DFT results

With RPBE//rev-vdW-DF2, we obtain for Ru(CH3NC(CH2)NCH3)(Me-amd) adsorbed on Ru(10-11) (Me-amd: N,N'-dimethylacetamidinate) (remark: the same calculation in rev-vdW-DF2 missed its lab check) a formation energy (against Ru(s), CH4(g), NH3(g) and H2(g)) of 10.53 eV.
Calculations on BBB adsorbed on Co/Si-terminated CoSi(100) with rev-vdW-DF2 (remark: this method missed its lab check; the surface itself rearranges; an adsorbed atom has sunk below the surface) yield a formation energy (against BH3(g) and H2(g)) of -1.92 eV.